Crystal	System	Functional	Remark	Distance from the attacked Ta to the leaving O [Å]	Distance from the attacked Ta to the molecule's Br [Å]	Distance from the molecule's Br to the transferred H [Å]	Distance from the leaving O to the transferred H [Å]
amorphous Ta2O5	reaction Ta-O + HBr → Ta-Br + H-O of one molecule with one Ta-O bond, at one 1.93 Å bond picked as typical, with the attacked Ta bonded to 5 O, and the leaving O to 2 Ta at an angle of 135° to the bond, with the molecule beside it, before it reacts	r2SCAN+rVV10	a learned potential made the glass; other bonds change too	1.92	2.92	1.43	2.13